Simulation summary

Crystal & Symmetry & System & lab value & Theory & Result \\
\hline
GaY7Lu8O24 & #164 & - & - & r2SCAN & mass per unit volume 7.19 g/cm3; formation energy with respect to competing phases 129 meV/atom; atomization energy per atom 6.99 eV per atom \\
SnCa48Ge7O64 & #225 & - & - & r2SCAN & mass per unit volume 3.56 g/cm3; formation energy with respect to competing phases 63 meV/atom; atomization energy per atom 5.56 eV per atom \\
RhW31 & #225 & - & - & r2SCAN & mass per unit volume 18.99 g/cm3; formation energy with respect to competing phases 43 meV/atom; atomization energy per atom 7.86 eV per atom; density of states at the Fermi level 0.53 per eV per atom \\
NdCuAg & C2/m & - & - & r2SCAN & mass per unit volume 8.32 g/cm3; formation energy with respect to competing phases 9 meV/atom; density of states at the Fermi level 0.54 per eV per atom \\
B2 CoGa & Pm-3m & no spin & - & r2SCAN & mass per unit volume 9.29 g/cm3; atomization energy per atom 3.94 eV per atom; density of states at the Fermi level 0.48 per eV per atom \\
Mg2Pd & Fd-3m & - & - & r2SCAN & mass per unit volume 4.74 g/cm3; formation energy with respect to competing phases -5 meV/atom; atomization energy per atom 3.04 eV per atom; density of states at the Fermi level 0.36 per eV per atom \\
WTb16P15 & #229 & - & - & PBEsol & mass per unit volume 7.39 g/cm3; formation energy with respect to competing phases 172 meV/atom; density of states at the Fermi level 0.21 per eV per atom \\
Al4Ag8Pr & #139 & - & - & r2SCAN & mass per unit volume 7.93 g/cm3; formation energy with respect to competing phases -7 meV/atom; density of states at the Fermi level 0.34 per eV per atom \\
Mo7ZrCr8F48 & #148 & - & - & r2SCAN+U & mass per unit volume 4.14 g/cm3; formation energy with respect to competing phases 20 meV/atom; density of states at the Fermi level 0.13 per eV per atom \\
Sn5GaMn6Hf & #187 & - & - & r2SCAN & mass per unit volume 8.32 g/cm3; formation energy with respect to competing phases 24 meV/atom; atomization energy per atom 3.57 eV per atom; density of states at the Fermi level 0.59 per eV per atom \\
rock-salt calcium monosulfide & - & - & density = 2.59 g/cm³ (cubic, 298 K), cohesive energy = 4.85 eV per atom (rock-salt) & r2SCAN & mass per unit volume 2.59 g/cm3; formation energy with respect to competing phases -399 meV/atom; atomization energy per atom 4.98 eV per atom \\
In2HgTe & #166 & - & - & r2SCAN+rVV10 & mass per unit volume 8.18 g/cm3; formation energy with respect to competing phases 16 meV/atom; atomization energy per atom 2.35 eV per atom; density of states at the Fermi level 0.31 per eV per atom \\
Ca2Zn3Ga5 & Ibam & - & - & r2SCAN+rVV10 & mass per unit volume 5.58 g/cm3; formation energy with respect to competing phases 8 meV/atom; atomization energy per atom 2.88 eV per atom; density of states at the Fermi level 0.26 per eV per atom \\
VTiSiC & #187 & - & - & r2SCAN & mass per unit volume 4.81 g/cm3; formation energy with respect to competing phases 76 meV/atom; atomization energy per atom 6.11 eV per atom; density of states at the Fermi level 0.48 per eV per atom \\
Zr4O5N2 & I4cm & no spin & - & r2SCAN+rVV10 & mass per unit volume 5.90 g/cm3; atomization energy per atom 7.47 eV per atom \\
Ca3Al2O6 & R-3 & - & Ca3Al2O6 (Pa-3): density = 3.04 g/cm³ (293 K) & r2SCAN & mass per unit volume 2.97 g/cm3; formation energy with respect to competing phases 74 meV/atom; atomization energy per atom 5.99 eV per atom \\
Ga3CuHf2 & #166 & - & - & r2SCAN & mass per unit volume 10.90 g/cm3; formation energy with respect to competing phases 40 meV/atom; atomization energy per atom 4.64 eV per atom; density of states at the Fermi level 0.51 per eV per atom \\
GaLa2Te & #63 & - & - & r2SCAN+rVV10 & mass per unit volume 6.35 g/cm3; formation energy with respect to competing phases 36 meV/atom; atomization energy per atom 4.75 eV per atom; density of states at the Fermi level 0.34 per eV per atom \\
bismuth orthoniobate & #60 & - & BiNbO4 (phase not stated): density = 7.297 g/cm³ (from XRD lattice parameters) & r2SCAN+rVV10 & mass per unit volume 7.22 g/cm3; atomization energy per atom 5.78 eV per atom \\
ZrTi2 & P6/mmm & - & - & r2SCAN & mass per unit volume 5.27 g/cm3; formation energy with respect to competing phases 32 meV/atom; atomization energy per atom 4.97 eV per atom; density of states at the Fermi level 0.80 per eV per atom \\
WTiSi & #62 & - & - & r2SCAN & mass per unit volume 9.48 g/cm3; formation energy with respect to competing phases 10 meV/atom; atomization energy per atom 6.35 eV per atom; density of states at the Fermi level 0.42 per eV per atom \\
potassium metatitanate & #63 & - & density = 3.1 g/cm³ & r2SCAN+rVV10 & mass per unit volume 3.09 g/cm3; formation energy with respect to competing phases -61 meV/atom; atomization energy per atom 5.25 eV per atom \\
Mg(ClO4)2·2H2O & #12 & - & - & r2SCAN+rVV10 & mass per unit volume 2.37 g/cm3; formation energy with respect to competing phases 47 meV/atom; atomization energy per atom 3.27 eV per atom \\
Hf2MoO6 & P21/c & no spin & - & r2SCAN+rVV10 & mass per unit volume 8.47 g/cm3; atomization energy per atom 7.23 eV per atom \\